Calculated properties

melt-quenched amorphous InGaZnO₄ (quench rate 3 K/ps), Ga atom (with a share of the trapped electrons; neighbours O at 1.88, 1.89 and 1.92 Å; nearest metal Ga at 2.60 Å; 1.68 Å from the defect) at an O vacancy holding one H (charge -1; as H on metal; the missing O was bonded to 1 In, 1 Ga and 2 Zn; nearest metals Ga at 1.2 Å, Ga at 1.7 Å, Ga at 2.8 Å, Zn at 3.0 Å and In at 3.3 Å); LAK on r2SCAN geometries (remark: such values missed their lab check; a learned potential made the glass; it may ionize in a larger cell; metals trap two of the electrons, and in HSE06 such forms are almost never as stable as charge +1); ⁷¹Ga quadrupole coupling C_Q (eQV_zz/h): -21.1 MHz; asymmetry ηQ of the quadrupole coupling tensor: 0.48